cubic magnesium copper germanide MgCu2Ge in Fm-3m by PET-OMat-S (machine-learned potential) => formation energy from the elements 0.0 eV/atom